## Sr2TiSiO6 (P4/mmm)
r²SCAN results
formation energy: -3.22 eV atom⁻¹

## Li6Ni2CuN3 (P-3m1), double counting: fixed, bands: r2scan, kelvin: 300
r2SCAN+DMFT at 300 K with a fixed double counting results
magnetic-ion share of the DMFT DOS at the gap edge where that share is smaller (0 if gapless or if a wide band sets the gap): 0.00 %

## Ti4Fe3RuRh3Sn4 (P-43m), double counting: fixed, bands: r2scan, kelvin: 600
r2SCAN+DMFT at 600 K with a fixed double counting results
magnetic-ion share of the DMFT DOS at the gap edge where that share is smaller (0 if gapless or if a wide band sets the gap): 0.00 %

## MnFe2Co (I4/mmm)
r²SCAN results
V/N: 11.7 Å^3/atom

## NaCr5C9Se8 (C2/m)
LDA results
V/N: 15.9 Å^3/atom

## Rb3Y2(AsO4)3 (Ia-3d)
r²SCAN results
r2SCAN electronic dielectric constant: 3.05

## Ag2TaNbTe5 (P-1)
r2SCAN+rVV10 results
formation energy: -0.30 eV atom⁻¹

## TiP3N6 (C2)
r2SCAN+rVV10 results
theoretical minimum direct band gap: 0.57 eV